The recoil ejection of N from the surface of rearranged form of bare β-Si3N4(0001) (one trajectory with 11.79 eV imparted along the outward normal to N lying 0.46 Å below the uppermost atom and held to the surface by 3 N-Si bonds, 1.50 nm² surface cell at 0 K) was studied in r²SCAN molecular dynamics, where its atomic-sphere magnetic moment of the N at t = 4.33 fs equals 0.00 μ_B, its atomic-sphere magnetic moment of the N at t = 9.3 fs equals 0.00 μ_B, its atomic-sphere magnetic moment of the N at t = 14.44 fs equals 0.42 μ_B, its atomic-sphere magnetic moment of the N at t = 22.12 fs equals 1.40 μ_B, its atomic-sphere magnetic moment of the N at t = 33.04 fs equals 1.64 μ_B and its atomic-sphere magnetic moment of the N at t = 48.13 fs equals 1.80 μ_B.